* ZrPd2Zn [I4/mmm, tetragonal]: DFT (PBEsol) (remark: doubtful) phonon resistivity ρ_ph perpendicular to c at T = 300 K 35.52 μΩ·cm, e-ph resistivity at 300 K (I ∥ c) 64.46 μΩ·cm, e-ph coupling constant 0.430, electronic mean free path at T = 300 K 23.79 nm
* BaAgAuTe2 [Cmme]: optPBE-vdW hole conductivity effective mass (directional harmonic mean) 0.299 m0
* MgScRh [I4mm]: DFT (PBEsol) C44 56.42 GPa, orientation-averaged ρλ product 50.55 10⁻¹⁶ Ω m², polycrystalline Poisson's ratio ν (Hill average) 0.280, longitudinal wave velocity of the polycrystalline aggregate 4.974 km/s, transverse elastic wave velocity in the polycrystal 2.752 km/s, θ_D from the mean sound velocity 347.7 K
* GaSiP [R3m, rhombohedral]: DFT (PBEsol) mean atomic volume 20.1 Å^3/atom
* Hg3Mg3Se5Te [P3m1]: r2SCAN meta-GGA (remark: without LO-TO splitting) top zone-centre optical mode 316 cm^-1
* CaFe2Si2 [I4/mmm, tetragonal], uniaxially strained by -2% along [100]: DFT-LDA net spin moment 0.54 Bohr magnetons per atom
* Ti3VAl2C2 [P3m1, trigonal]: PET-OMat-S (machine-learned potential) C44 110.2 GPa, polycrystalline Poisson's ratio ν (Hill average) 0.190, longitudinal wave velocity of the polycrystalline aggregate 8.239 km/s, transverse elastic wave velocity in the polycrystal 5.100 km/s, θ_D from the mean sound velocity 703.5 K
* RhAuAg4 [Pmmm, orthorhombic]: N12 net spin moment 0.07 Bohr magnetons per atom
* InGaTe3 [P21/m, monoclinic]: DFT-LDA ΔE_f -0.21 eV atom⁻¹
* NiAu2Zn [Pmmm, orthorhombic]: HSE06 hybrid DFT compression modulus 147 GPa
* Sn7C [P-43m, cubic]: PET-MAD-S 1.6 (machine-learned potential) (remark: without LO-TO splitting) top zone-centre optical mode 443 cm^-1
* AgPt [P4/nmm], on the lattice of RuPt: HSE12 calculated E_g 0.00 eV
* ordered Cd0.4Hg0.6Se [R3m, rhombohedral]: MACE-MPA-0 (machine-learned potential) mean atomic volume 30.8 Å^3/atom
* BaGe2Sn3 [P6/mmm, hexagonal]: SevenNet-0 (machine-learned potential) C44 8.55 GPa, polycrystalline Poisson's ratio ν (Hill average) 0.402, longitudinal wave velocity of the polycrystalline aggregate 2.910 km/s, transverse elastic wave velocity in the polycrystal 1.178 km/s, θ_D from the mean sound velocity 129.3 K
* Si2CGe [Fmm2, orthorhombic]: DFT (PBEsol) mean atomic volume 16.3 Å^3/atom
* TlHS [P-1, triclinic]: B3LYP calculated E_g 1.37 eV